crystal, symmetry, theory, volume [Å³/atom]
C₄ScTi₃, #65, GFN1-xTB (tight binding), 10.0